formula & symmetry & functional & remark & energy of mixing from MgZn4O5 and MgCd4O5 in the Cm structure [meV/atom] \\
\hline
MgZnCd3O5 & Cm & PBE+D3 & doubtful: it includes the strain energy of another functional's geometry & 8.458 \\